| Crystal | System | Method | Remark | Reaction enthalpy at 298 K [kJ/mol] |
|---|---|---|---|---|
| gas-phase ligand exchange Rh(C2H4)2(acac) + SiH3N(CH3)2 → Rh(N(CH3)2)(C2H4)2 + SiH3OC(CH3)(CHC(CH3)(O)) | acac: acetylacetonate | PBE0-D3(BJ)//ωB97X-D3(BJ) | not checked against measurements | 151.1 |